First-principles data

| Formula | Space group | Theory | Remark | Highest Γ-point phonon frequency [cm^-1] |
|---|---|---|---|---|
| Hg4CdSSe4 | Imm2 | PET-OMAD-S (machine-learned potential) | without LO-TO splitting | 246 |
| Ga3AlN2Sb2 | Cmm2 | PET-OMAD-S (machine-learned potential) | without LO-TO splitting | 662 |